Simulation summary

According to r2SCAN meta-GGA, the rhombohedral Hf2ZnN (11-20) surface (R-3m) (film 8.0 angstroms in thickness) has a density of states within about 0.2 eV of the Fermi energy of 0.502 states/eV per atom.

According to DFT (PBEsol), tetragonal Ru2NiAl3 (P4/mmm) has a ΔEf of -0.7 eV atom⁻¹.